Calculated properties

According to r²SCAN + spin-orbit coupling, Fe9ZnGe2 (space group I4/mmm) has a magnetocrystalline anisotropy constant of 1.56 MJ/m³, a magneto-crystalline anisotropy energy E$_{MCA}$ of 0.16 meV per magnetic atom, a μ₀H_a of 2.1 T, a magnetic hardness parameter κ of 0.76, a theoretical maximum energy product of 674 kJ/m³ and a spin-only magnetisation of 1.84 T.
At the hybrid DFT (HSE06) level, orthorhombic LaAgSnSe$_3$ (space group Cmcm) shows a calculated bandgap energy of 1.68 eV.
At the r²SCAN+rVV10 shifted to the HSE06 gap level, monoclinic RbTlCuCl$_4$ (space group P2$_1$/m) shows a calculated absorption onset relative to the band gap of 0.07 eV, a direct-transition absorption onset at α = 10 × 10⁴ cm⁻¹ of 2.21 eV, a 589 nm absorption coefficient due to k-conserving transitions of 0.00 per μm and a maximum theoretical PV efficiency for a 0.5-micrometer-thick absorber (direct absorption only) of 17.7 %.
At the DFT (r2SCAN) level, hexagonal Co$_7$Ge$_4$ (space group P-6m2) shows an avg. Bader charge (Co) of -0.03 e and an avg. Bader charge (Ge) of 0.05 e.
At the DFT (r2SCAN) level, Mg4InGa2 (space group R-3m) shows a magnitude of the Ga quadrupole coupling constant of 4.53 MHz and a highest nuclear quadrupole resonance frequency of gallium of 2.26 MHz.
At the DFT (r2SCAN) level, rhombohedral SrNi$_2$Cu (space group R-3m) shows an electric field gradient V$_{zz}$ at Sr of -8.66 ×10²¹ V/m², an EFG asymmetry (Sr) of 0.00, a magnitude of the Sr quadrupole coupling constant of 63.9 MHz, a highest nuclear quadrupole resonance frequency of strontium of 10.6 MHz, an electric field gradient V$_{zz}$ at Ni of 1.25 ×10²¹ V/m² and an EFG asymmetry (Ni) of 0.00.
According to r²SCAN+rVV10, Sr2CaAl2Sb4 (space group C2/m) has an average volume of strontium atoms by Bader partitioning of 21.6 Å^3, an average volume of calcium atoms by Bader partitioning of 14.6 Å^3, an average volume of aluminum atoms by Bader partitioning of 11.1 Å^3 and an average volume of antimony atoms by Bader partitioning of 47.9 Å^3.
According to hybrid DFT (HSE06), MgSb (space group Pnma) has a calculated band gap with SOC of 0.00 eV.